First-principles data

optB88-vdW//rev-vdW-DF2 gives the reaction Al(MeCp)I2* → Al(MeCp)I* + I* on Al/Sc-terminated Al3Sc(111) (remark: this method puts whole depositions too far uphill; an adsorbate has partly split) a reaction energy (each species adsorbed separately) of -0.05 eV. optB88-vdW//r2SCAN+rVV10 gives the reaction [C4H10O3P]H* + Hf(OtBu)4 → [C4H10O3P]Hf(OtBu)3* + tBuOH (Hf(OtBu)4 = tetrakis(tert-butoxo)hafnium) at a full inhibitor layer of butylphosphonic acid (bound by BuPO3H2 → PC4H10O3* + ½ H2; 5.4 per nm²), less one molecule per cell, on bare tungsten(110) (1.48 nm² cell) (remark: not checked against measurements; a product has no bond to the surface, and might desorb; the reference layer relaxed to a lower form) a reaction energy (from the separated reactants to the adsorbed products) of -1.02 eV and a reaction energy (from the separated reactants to the separated products) of -0.18 eV. RPBE//rev-vdW-DF2 gives the reaction MoH(Cp)* → MoH* + (Cp)* on Mo/N-terminated β-Mo2N(001) (remark: this method puts whole depositions too far uphill) a reaction energy (each species adsorbed separately) of 1.45 eV. rev-vdW-DF2 predicts that the decomposition of surface-bound CH$_3$NHC to surface-bound CH$_2$NHC and hydrogen adatom on Ni(111) (remark: not checked against measurements) has a reaction energy (each species adsorbed separately) of 0.63 eV. ωB97M-V//r2SCAN+rVV10 gives the reaction O-H* + Hf(MeCp)2Me(OMe) → O-Hf(MeCp)2Me* + MeOH (Hf(MeCp)2Me(OMe) = methoxo(methyl)bis(methylcyclopentadienyl)hafnium) at a full inhibitor layer of butylphosphonic acid (bound by BuPO3H2 + OH* → PC4H10O3* + H2O; 3.4 per nm²) on a-SiO$_2$ (4.1 OH/nm²) (1.45 nm² cell) (remark: not checked against measurements; one patch of a glass that a learned potential made; the separated products may be too high; the slab has a lower form) a reaction energy (from the separated reactants to the separated products) of 1.83 eV. r2SCAN+rVV10 predicts that the reaction Si-N + H2O → Si-OH + H-N of one molecule with one Si-N bond in amorphous Si$_{36}$N$_{22}$C$_{28}$H$_{54}$ (SiCN:H, [H] = 39 at.%) (at one 1.79 Å bond picked for a low product, with the attacked Si bonded to 4 N, and the leaving N to 3 Si at angles of 112° and 127° to the bond) (remark: this method missed its lab check on reaction energies; the glass is a bond-switching model) has a reaction energy (from the free gas and the empty glass, negative if favourable) of -1.74 eV. rev-vdW-DF2//r2SCAN+rVV10 predicts that the reaction O-H* + ZnEt2 → O-ZnEt* + C2H6 (ZnEt2 = diethylzinc) on a-Al$_2$O$_3$ (7.2 OH/nm²) (1.11 nm² cell) (remark: not checked against measurements; one patch of a glass that a learned potential made; the slab has a lower form) has a reaction energy (from the separated reactants to the adsorbed products) of -1.99 eV, a reaction energy (from the separated reactants to the separated products) of -1.79 eV and a desorption energy of the gaseous product of 0.20 eV. RPBE//r2SCAN+rVV10 gives the etch step (*Si)2(*SiI)SiI + I2(g) → (*Si)(*SiI)SiI2 + *SiI (I2 breaking the Si-Si back bond) on Si(100)-(2×1), with one I on each dimer atom (1.18 nm² cell) (remark: not checked against measurements; a ligand bridges two atoms, which the equation doesn't show; includes the strain of a crowded layer) a reaction energy (from the separated reactants to the product) of 3.97 eV. RPBE//rev-vdW-DF2 gives the reaction Ru(EtCp)(dmpd)* + O* → Ru(cyclo[C(CHCH3)CHCHCHCH])(dmpd)* + OH* on Ru(0001) (dmpd: 2,4-dimethylpentadienyl) (remark: this method puts whole depositions too far uphill; an adsorbed state has a lower form, perhaps behind a barrier) a reaction energy (each species adsorbed separately) of -0.44 eV. r2SCAN+rVV10//rev-vdW-DF2 gives CH$_3$CH* → CH$_3$* + CH* on the Si-terminated (10$\bar{1}$1) surface of hexagonal MoSi$_2$ (remark: not checked against measurements) a reaction energy (each species adsorbed separately) of -0.15 eV. RPBE//rev-vdW-DF2 predicts that the reaction Ni(tmeda)Cl2* → NiCl2* + tmeda* on Al/Ni-terminated NiAl(110) (tmeda: tetramethylethylenediamine) (remark: this method puts whole depositions too far uphill; may be bound too weakly, as this method favours another spin) has a reaction energy (each species adsorbed separately) of -0.49 eV. optB88-vdW//rev-vdW-DF2 predicts that the reaction Ta(N(CH3)2)3(NH2)* → Ta(N(CH3)2)3* + NH2* on N-terminated ε-TaN(10-11) (remark: this method puts whole depositions too far uphill) has a reaction energy (each species adsorbed separately) of -0.57 eV. r2SCAN+rVV10//rev-vdW-DF2 gives the reaction O3* → O2* + O* on Cu(111) (remark: not checked against measurements) a reaction energy (each species adsorbed separately) of -1.96 eV. optB88-vdW//rev-vdW-DF2 predicts that the reaction MoH2(cyclo[CCHCHCHCH])(Cp)* → MoH2(Cp)* + cyclo[CCHCHCHCH]* on Mo(321) (remark: this method puts whole depositions too far uphill) has a reaction energy (each species adsorbed separately) of -0.56 eV. rev-vdW-DF2 predicts that AlH(CH$_3$)$_2$Cl* + Rh(CO)$_2$* → Al(CH$_3$)$_2$Cl* + RhH(CO)$_2$* on RhAl(110) (Al/Rh termination) (remark: this method puts whole depositions too far uphill; a bond is so stretched that an adsorbate may be little more than its pieces) has a reaction energy (each species adsorbed separately) of 0.43 eV. rev-vdW-DF2 gives the surface dissociation step SiFI* + * → SiI* + F* on Co/Si-terminated CoSi(100) (remark: not checked against measurements) a reaction energy (each species adsorbed separately) of 0.17 eV. optB88-vdW//r2SCAN+rVV10 predicts that the reaction N-H* + HfCp(NMe2)3 → N-Hf(C5H5)(NMe2)2* + HNMe2 (HfCp(NMe2)3 = (cyclopentadienyl)tris(dimethylamido)hafnium) at a full inhibitor layer of CF3COOH (bound by CF3COOH + NH2* → C2O2F3* + NH3; 3.4 per nm²) on a-Si$_3$N$_4$ with 4.3 NH$_2$/nm² and 4.3 NH/nm² (1.16 nm² cell) (remark: not checked against measurements; its edge-sharing tetrahedra may be unusually reactive; one patch of a glass that a learned potential made; the slab has a lower form) has a reaction energy (from the separated reactants to the separated products) of 0.47 eV. r2SCAN+rVV10//rev-vdW-DF2 gives the dissociation of adsorbed SiClF$_2$ into adsorbed SiClF and adsorbed F on the Si-terminated (021) surface of C49-TiSi$_2$ (indexed with a < c < b) (remark: not checked against measurements) a reaction energy (each species adsorbed separately) of -0.01 eV. rev-vdW-DF2 predicts that splitting of chemisorbed AlH(CH$_3$)Cl into adsorbed Al(CH$_3$)Cl and a hydrogen adatom on Al-terminated RuAl(100) (remark: this method puts whole depositions too far uphill) has a reaction energy (each species adsorbed separately) of 0.81 eV. rev-vdW-DF2 predicts that the reaction SiF4* → SiF3* + F* on Ir(111) (remark: not checked against measurements) has a reaction energy (each species adsorbed separately) of 0.48 eV. RPBE//r2SCAN+rVV10 gives the reaction GeH3* + H* → GeH2* + H2(g) (elimination from an adsorbed fragment; the group's H leaves with the other site's H) at two bonded surface atoms (Ge-GeH3 and Ge-H) on Si(110) surface with all other surface sites capped by H (1.25 nm² cell) (remark: not checked against measurements; the path's product lies well above the lowest) a reaction energy (to the separated products) of 1.40 eV, a reaction energy (to the adsorbed products, before desorption) of 1.43 eV and a desorption energy of the gaseous product of -0.03 eV. optB88-vdW//rev-vdW-DF2 gives the surface step SiFI(ads) → SiF(ads) + I(ads) on CsCl-structured RuSi(110) with mixed Ru/Si termination (remark: not checked against measurements) a reaction energy (each species adsorbed separately) of -0.26 eV. optB88-vdW//r2SCAN+rVV10 gives the reaction MoCl5 → MoCl4* + Cl* at a full inhibitor layer of pivalic acid (bound by tBuCOOH → C5H9O2* + ½ H2; 3.9 per nm²), less one molecule per cell, on bare TiN(100) (1.78 nm² cell) (remark: not checked against measurements; a product has no bond to the surface, and might desorb) a reaction energy (from the separated reactants to the adsorbed products) of -1.95 eV. optB88-vdW//rev-vdW-DF2 gives the reaction TiCpCl3* + Al* → TiCpCl2* + AlCl* on Al-terminated γ-TiAl(110) (remark: this method puts whole depositions too far uphill) a reaction energy (each species adsorbed separately) of -1.58 eV. r2SCAN+rVV10//rev-vdW-DF2 predicts that cyclo[CH(SiH$_2$)CHCHCHCH]* → cyclo[CH(SiH)CHCHCHCH]* + H* on the Si-terminated (111) surface of NiSi$_2$ (remark: not checked against measurements) has a reaction energy (each species adsorbed separately) of 0.00 eV. HSE06-D3(BJ)//r2SCAN+rVV10 predicts that the reaction CH3* + H* → CH4(g) (recombinative desorption) at two bonded surface atoms (Ga-CH3 and As-H) on Al$_{0.5}$Ga$_{0.5}$As (110) surface, otherwise clean (1.36 nm² cell) (remark: not checked against measurements; one random arrangement of the alloy) has a reaction energy (to the separated products) of -0.10 eV, a reaction energy (to the adsorbed products, before desorption) of -0.32 eV and a desorption energy of the gaseous product of 0.22 eV. rev-vdW-DF2//r2SCAN+rVV10 gives the reaction O-H* + HfI4 → O-HfI3* + HI at a full inhibitor layer of butanethiol (bound by BuSH + OH* → C4H9S* + H2O; 3.3 per nm²), less one molecule per cell, on a-HfO$_2$ (6.7 OH/nm²) (1.19 nm² cell) (remark: not checked against measurements; one patch of a glass that a learned potential made; the separated products may be too high) a reaction energy (from the separated reactants to the separated products) of -0.44 eV. HSE06-D3(BJ)//r2SCAN+rVV10 predicts that the reaction 2 P (top layer) → P2(g) + a dimer vacancy (desorption of a group V dimer) at the two atoms of one dimer (bare P and bare P) on clean Si(001)-2×1, strained by −3.0% in its plane, with its top layer of P (2.22 nm² cell) (remark: not checked against measurements; for the first to leave a perfect terrace) has a reaction energy (to the separated products) of 6.66 eV. r2SCAN+rVV10//rev-vdW-DF2 predicts that the reaction Rh(EtCp)(chd)* + O* → Rh(chd)* + cyclo[C(CH2CH3)(O)CHCHCHCH]* on Rh(211) (chd: 1,3-cyclohexadiene) (remark: this method puts whole depositions too far uphill; the slab's lower magnetic state isn't used) has a reaction energy (each species adsorbed separately) of -0.68 eV. ωB97M-V//r2SCAN+rVV10 gives the reaction SiH2(g) → SiH2* (addition to dangling bonds; the Si atom bridges the two sites) at an atom of a step's edge and a top atom bonded to it (bare Si and bare C) on otherwise H-terminated 4H-SiC(000$\bar{1}$) with bilayer steps (2.62 nm² cell) (remark: not checked against measurements; a structure isn't fully relaxed) a reaction energy (from the separated reactants to the product) of -3.23 eV. rev-vdW-DF2//r2SCAN+rVV10 predicts that the reaction O-H* + RuO4 → O-RuO3(OH)* on a-WO$_3$ surface (4.1 OH nm⁻²) representing the native oxide of tungsten (1.46 nm² cell) (remark: not checked against measurements; one patch of a glass that a learned potential made; the product isn't quite the equation's) has a reaction energy (from the separated reactants to the adsorbed products) of 0.39 eV. optB88-vdW//rev-vdW-DF2 predicts that the reaction CH2NCH* → CH2NC* + H* on Si-terminated IrSi(011) (axes b < a < c) (remark: not checked against measurements) has a reaction energy (each species adsorbed separately) of -0.01 eV.